DFT results

An O atom (neighbours Zn at 1.87 Å (which has 3 O), Zn at 1.98 Å (4 O), Zn at 2.08 Å (4 O), In at 2.20 Å (3 O); 2.55 Å from the defect) at an O vacancy (charge 0; the missing O was bonded to 3 In and 1 Zn; nearest metals In at 1.5 Å, In at 2.0 Å, Zn at 2.8 Å, In at 2.8 Å and In at 3.3 Å) in a-InGaZnO4 (low density, 5.24 g/cc) (broadening width 1 eV, energies corrected to reproduce the experimental peak in ZnO) was studied in r2SCAN with a full core hole (remark: not checked against measurements; a learned potential made the glass), where its peak cross-section of the O K-edge absorption (1st of 4 peaks) equals 0.95 Mb, its peak cross-section of the O K-edge absorption (2nd of 4 peaks) equals 0.88 Mb, its peak cross-section of the O K-edge absorption (3rd of 4 peaks) equals 0.54 Mb and its peak cross-section of the O K-edge absorption (4th of 4 peaks) equals 0.38 Mb. Within LAK with a full core hole on r2SCAN geometries, an O atom (neighbours Ga at 1.83 Å (which has 4 O), In at 2.14 Å (4 O), In at 2.17 Å (6 O); 2.18 Å from the defect) at an O vacancy (charge +2; the missing O was bonded to 1 In and 2 Ga; nearest metals Ga at 2.3 Å, Ga at 2.3 Å, Ga at 2.6 Å, Ga at 2.8 Å and In at 3.1 Å) in amorphous In-Ga oxide (In:Ga = 1:1) (1 eV broadening, energy scale calibrated to ZnO's measured peak) (remark: not checked against measurements; a learned potential made the glass) is found to have a peak cross-section of the O K-edge absorption (1st of 4 peaks) of 1.15 Mb, a peak cross-section of the O K-edge absorption (2nd of 4 peaks) of 0.75 Mb, a peak cross-section of the O K-edge absorption (3rd of 4 peaks) of 0.57 Mb and a peak cross-section of the O K-edge absorption (4th of 4 peaks) of 0.39 Mb. Within LAK with a full core hole on r2SCAN geometries, an O atom (neighbours In at 2.05 Å (which has 4 O), In at 2.07 Å (6 O), In at 2.10 Å (5 O); 2.6 Å from the defect) at an O vacancy (charge 0; the missing O was bonded to 1 In, 1 Ga and 1 Zn; nearest metals Ga at 1.5 Å, Zn at 1.6 Å, In at 2.1 Å, In at 3.2 Å and In at 3.4 Å) in amorphous indium gallium zinc oxide with an atomic ratio of In:Ga:Zn = 4:2:3 (broadening width 1 eV, energies corrected to reproduce the experimental peak in ZnO) (remark: not checked against measurements; a learned potential made the glass) is found to have a peak cross-section of the O K-edge absorption (1st of 4 peaks) of 1.00 Mb, a peak cross-section of the O K-edge absorption (2nd of 4 peaks) of 0.54 Mb, a peak cross-section of the O K-edge absorption (3rd of 4 peaks) of 0.67 Mb and a peak cross-section of the O K-edge absorption (4th of 4 peaks) of 0.40 Mb. Within LAK with a full core hole on r2SCAN geometries, an O atom (neighbours Ga at 1.83 Å (which has 5 O), Zn at 1.94 Å (5 O), Zn at 2.10 Å (5 O), In at 2.17 Å (6 O)) in amorphous indium gallium zinc oxide with an atomic ratio of In:Ga:Zn = 4:1:1 (defect-free quenched configuration #2, spectral broadening 1 eV, measured ZnO peak used as the energy calibration standard) (remark: not checked against measurements; a learned potential made the glass) is found to have a peak cross-section of the O K-edge absorption (1st of 3 peaks) of 0.84 Mb, a peak cross-section of the O K-edge absorption (2nd of 3 peaks) of 0.78 Mb and a peak cross-section of the O K-edge absorption (3rd of 3 peaks) of 0.86 Mb.